Computed values

crystal & space group & case & functional & remark & result \\
\hline
(1 0 0) NiRuGeSi surface & #4 & 9.3 Å film & DFT (PBEsol) & - & density of states within about 0.2 eV of the Fermi level 0.601 states/eV per atom \\
ZnPt$_5$Mn$_2$ & - & thin film exposing the (100) face, about 8 Å thick ({110} on the underlying cubic axes), with V for the outermost Mn & BEEF-vdW & - & work function 4.75 eV \\
(1 1 0) PdPt$_2$Co surface & #123 & 5.7 Å film & HSE06 hybrid DFT & doubtful: the run may have ended in a false, metastable or unconverged electronic or spin state & work function 4.95 eV \\
(1 0 1) ZnCr$_4$V$_5$ surface & #123 & 5.7 Å film & DFT (PBEsol) & - & density of states within about 0.2 eV of the Fermi level 1.220 states/eV per atom \\
GaAgMg$_2$Se$_4$ & #121 & - & PET-OMat-S (machine-learned potential) & - & lowest optical phonon at the zone centre (negative if imaginary) 44.43 cm⁻¹ \\
montroydite (HgO) & Pnma & As substituting for Hg, 1 in 16 & rVV10 & - & substitution energy -0.79 eV \\
Al$_2$In$_2$ScN$_5$ & #44 & substitutional cadmium on the aluminum site (Cd$_{\mathrm{Al}}$), 1 in 10 & DD-RSH-CAM & - & calculated gap between filled and empty levels 1.771 eV; net spin moment of the cell 1 μB; largest spin moment on one atom 0.612 μB \\
Ga3Al2P3Sb2 & R3m & Se substituting for Sb (next to 4 Ga), 1 in 8 & revTPSS & - & density of states within about 0.4 eV of the Fermi level 0.160 states/eV per atom \\
(0 0 1) PtCaSi surface & #198 & 12.6 Å film & SevenNet-0 (machine-learned potential) & - & surface energy 0.96 J/m² \\
Cu$_7$Ni$_5$ & #156 & substitutional manganese on the copper site (Mn$_{\mathrm{Cu}}$) (site 6 of 7), 4.76% Mn & DFT (PBEsol) & - & density of states within about 0.4 eV of the Fermi level 0.952 states/eV per atom; spin polarisation near the Fermi level -35.59 %; net spin moment of the cell 9.184 μB; largest spin moment on one atom 3.339 μB \\
La2AgAl7 & P-4m2 & neutral La-on-Al antisite (site 2 of 5), 40-atom cell & HSE06 hybrid DFT & - & density of states within about 0.4 eV of the Fermi level 0.320 states/eV per atom \\
Rh$_6$VTa & #123 & - & r2SCAN meta-GGA & - & lattice constant a 5.411 Å; lattice constant c 3.812 Å \\